DFT-PBEsol run on rhombohedral K₄ZnSb₂ (R-3m, No. 166) finished: minimum optical phonon frequency ω_min at the Γ point (imaginary modes negative) = 24.93 cm⁻¹